## In0.125Al0.4375Ga0.4375N/In0.1875Al0.8125N on Mg0.1875Zn0.8125O(0001)
HSE06 + spin-orbit coupling results
remark: the electron barrier from the first layer into the second missed its lab check
electron barrier from In0.125Al0.4375Ga0.4375N into In0.1875Al0.8125N: 0.231 eV

## Al0.25In0.75P/GaSb0.25P0.75 interface, (001) orientation, at the in-plane lattice constant of GaAs
HSE06 + spin-orbit coupling results
remark: the electron barrier from the first layer into the second and hole barrier from the first layer into the second missed their lab checks
electron barrier from Al0.25In0.75P into GaSb0.25P0.75: 0.106 eV

## Si0.375Ge0.625/Ge0.875Sn0.125 on Ge(001)
HSE06 + spin-orbit coupling results
remark: the electron barrier from the first layer into the second missed its lab check
electron barrier from Si0.375Ge0.625 into Ge0.875Sn0.125: 0.169 eV
theoretical band gap Eg of Ge0.875Sn0.125: 0.461 eV

## Al0.5625In0.4375P/MgS interface, (110) orientation, at the in-plane lattice constant of GaAs
HSE06 + spin-orbit coupling results
remark: this method failed a lab check: barrier for electrons
electron barrier from Al0.5625In0.4375P into MgS: 0.303 eV

## In0.25Al0.6875Ga0.0625N/Ga0.875Al0.125N interface, (0001) orientation, at the in-plane lattice constant of GaN
HSE06 + spin-orbit coupling results
remark: the electron barrier from the first layer into the second missed its lab check
electron barrier from In0.25Al0.6875Ga0.0625N into Ga0.875Al0.125N: 0.189 eV

## In0.375Al0.3125Ga0.3125P/GaP0.4375As0.5625 interface, (001) orientation, at the in-plane lattice constant of GaAs
HSE06 + spin-orbit coupling results
electron barrier from In0.375Al0.3125Ga0.3125P into GaP0.4375As0.5625: 0.008 eV

## Al0.5625In0.4375P/GaAs interface, (110) orientation, at the in-plane lattice constant of GaAs
HSE06 + spin-orbit coupling results
electron barrier from Al0.5625In0.4375P into GaAs: -0.160 eV

## InAs/In0.25Al0.4375Ga0.3125As0.3125Sb0.6875 interface, (001) orientation, at the in-plane lattice constant of InAs
HSE06 + spin-orbit coupling results
electron barrier from InAs into In0.25Al0.4375Ga0.3125As0.3125Sb0.6875: 0.997 eV
theoretical band gap Eg of In0.25Al0.4375Ga0.3125As0.3125Sb0.6875: 0.996 eV